ZrTi3S4O4 (Cm) was studied in r²SCAN (remark: doubtful: it includes the strain energy of another functional's geometry), where its energy relative to the composition-weighted average of ZrTi3O8 and ZrTi3S8 in their Cm forms equals 76.69 meV/atom.